Ru(0001) (clean surface), reaction Hf(MeCp)2Me(OMe) → C14H19HfO* + H* (by C-H scission; Hf(MeCp)2Me(OMe) = methoxo(methyl)bis(methylcyclopentadienyl)hafnium) at a full inhibitor layer of (dimethylamino)trimethylsilane (bound by SiMe3(NMe2) → SiC5H14N* + ½ H2; 1.9 per nm²), 1.57 nm² cell by r²SCAN+rVV10 (remark: an unconfirmed saddle; the inhibitors move aside, over an unknown barrier) => r‡(C–H) for the reacting atoms 1.53 Å, r‡(H–Ru) for the reacting atoms 1.64 Å, r‡(C–Ru) for the reacting atoms 2.06 Å